{"formula": "Zn7PtSr2", "sg": "No. 21", "case": "Ni_Zn center (site 4 of 5), 1-in-21 replacement", "xc": "r2SCAN+rVV10", "electronic density of states near the Fermi level (within about 0.4 eV) [states/eV per atom]": 0.469}
{"formula": "6R-TaSe2", "sg": "R3m", "xc": "optB88-vdW", "electronic density of states near the Fermi level (within about 0.4 eV) [states/eV per atom]": 0.558}
{"formula": "Sn4InCu3Sr2", "sg": "No. 115", "xc": "PBEsol+D3(BJ)", "electronic density of states near the Fermi level (within about 0.4 eV) [states/eV per atom]": 0.332}
{"formula": "Cu5Sc", "sg": "No. 191", "xc": "vdW-DF3-opt1", "electronic density of states near the Fermi level (within about 0.4 eV) [states/eV per atom]": 0.595}